First-principles data

ZrSnF₆(011) (P2/c)
functional: r2SCAN+rVV10
γ_surf: 0.49 J/m²

WMo31O48 (R3)
functional: r2SCAN+U
magnetization M: 0.00 μB per atom

CeFe4Al8 (I4/mmm), (101) surface
functional: DFT (r2SCAN)
γ_surf: 1.80 J/m²

MoSI (F4̄3m), neutral point defect V_Mo, Mo-rich growth conditions
functional: r2SCAN+rVV10
formation enthalpy: 2.18 eV

Y₂CuGeBi(101̄2) (P6₃/mmc)
functional: DFT (r2SCAN)
γ_surf: 1.12 J/m²

Ti₄Al₃C₆ (P6₃/mmc)
functional: DFT (r2SCAN)
magnetization M: 0.00 μB per atom

HoH2Cl (R-3m)
functional: hybrid DFT (HSE06)
remark: 4f levels left out
theoretical lowest direct bandgap: 2.70 eV
theoretical Eg (with SOC): 2.44 eV

Cu₂AlBO₄ (I4̄)
functional: hybrid DFT (HSE06)
theoretical VBM–CBM gap: 2.17 eV

BiAsTe₃ (P2₁/m), point defect Cr_As
functional: the study of a defect (r2SCAN+rVV10, against HSE06's band edges)
E_form (mid-gap Fermi level, growth conditions favoring the defect): 0.07 eV
E_form (lowest-energy defect site, midgap EF, growth conditions favouring the defect): 0.07 eV

Sc₅As₂ (C2/c)
functional: DFT (r2SCAN)
formation energy: -0.91 eV per atom

Sr₁₅Cu₈PdO₂₄ (C2)
functional: hybrid DFT (HSE06)
remark: the magnetic order is undecided
magnetization M: 0.04 μB per atom

Mn3FeSi4 (R3), (10-11) surface
functional: BEEF-vdW, on RPBE's structures
O adsorption energy (BEEF-vdW): -0.69 eV

La3TiBi5 (P63/mcm)
functional: r2SCAN+rVV10
formation energy of the most stable exchange antisite pair: 2.67 eV

CaGaH₅ (P2₁)
functional: DFT (r2SCAN)
bulk elastic modulus: 13 GPa

Y₄C (P3̄m1)
functional: DFT (r2SCAN)
mass density: 4.40 g/cc
energy above the lowest-energy combination of other phases: 86 meV per atom
cohesive energy: 4.98 eV per atom
density of states at the Fermi level: 0.67 per eV per atom

Ta₅Ni₈ (R3̄m)
functional: DFT (r2SCAN)
mass density: 13.21 g/cc
energy above the lowest-energy combination of other phases: 88 meV per atom
cohesive energy: 6.15 eV per atom
density of states at the Fermi level: 0.76 per eV per atom